Calculated properties

We ran HISS on a C DB backed by three Si atoms near the interface of SiO2 with the polar faces of 4H-SiC, interface model 2 (d = 0.9 Å into 4H-SiC, interface 2: SiO2/C-face 4H-SiC(000-1)) (remark: one site in one model; one charge is only metastable; the same calculation in HSE06 failed its lab check) and found that its +1/0 CTL referenced to the 4H-SiC VBM is -0.23 eV.